Computed values

trigonal Hf3Si5C4Ge4 [P3m1], at 5 GPa | DFT-PBEsol | average volume per atom: 16.2 Å3/atom
tetragonal Tb2Zn2MnO7 [P-421m] | PBE+U | average volume per atom: 13.1 Å3/atom